DFT-LDA gives SnGe$_{3}$Se$_{3}$Te [Pm, #6] a hole effective mass (harmonic mean over directions) of 0.361 mₑ.
SCAN gives IrGe [P2$_{1}$3, #198] an electronic density of states near the Fermi level (within about 0.2 eV) of 0.155 states/eV per atom.
HSE06 hybrid DFT predicts that La$_{2}$Cu$_{2}$O$_{5}$ [P4$_{2}$/m, #84] has an electronic density of states near the Fermi level (within about 0.4 eV) of 0.261 states/eV per atom.
HSE06 hybrid DFT predicts that Pd2Si5GeP4 [P1] (-4.5% uniaxial strain along [010], other dimensions held) has a computed smallest direct gap of 1.401 eV, an energy relative to the unstrained structure of 28.10 meV/atom and a uniaxial normal stress (compression negative) of -12.02 GPa.
In experiments on unstrained BaSi2 (Pnma), the band gap is 1.3 eV. B1WC predicts that orthorhombic BaSi$_{2}$ (ε$_{biax}$ = +1.5% in the (010) plane, all other strains zero) has a computed energy gap of 1.61 eV.
AM05 gives MnP-type MoAs (uniaxially strained by +1.5% along [010], zero transverse strain) a computed energy gap of 0.00 eV.
rVV10 gives SrMnBi2 [I-4m2] (at 1.5 GPa) a computed energy gap of 0.00 eV.
DFT (PBEsol) gives MnRu$_{2}$Li [R$\bar{3}$m, #166] (pressurized to 9 GPa) a computed energy gap of 0.00 eV.